Within r2SCAN+rVV10, the reaction Ru(C6H6)(chd) → Ru(C6H6)* + chd (Ru(C6H6)(chd) = (benzene)(1,3-cyclohexadiene)ruthenium) at a full inhibitor layer of (dimethylamino)trimethylsilane (bound by SiMe3(NMe2) + H* → SiC3H9* + C2H7N; 2.8 per nm²) on a-SiO2 with a surface OH coverage of 4.1 per nm² (lateral cell area: 1.45 nm²) (remark: not checked against measurements; a higher saddle may lie on the way; from a constrained structure, not a true saddle; one patch of a glass that a learned potential made; the constraint may raise the top; the slab has a lower form; the true top may be higher) is found to have a transition-state energy (relative to the separated reactants) of 4.00 eV, an activation barrier (from the adsorbed state) of 4.64 eV and a shift of the transition-state energy by the inhibitor (inhibited less uninhibited surface, each at its best site) of 3.39 eV. Within detailed balance with unit sticking on rev-vdW-DF2, H2O adsorbed on Si/Ti-terminated C54-TiSi2(131) (axes a < b < c) (remark: this method missed its lab check on binding energies) is found to have a log10 of the desorption rate constant in s⁻¹ (200 °C) of 3.9, a log10 of the desorption rate constant in s⁻¹ (300 °C) of 5.8 and a log10 of the desorption rate constant in s⁻¹ (400 °C) of 7.1.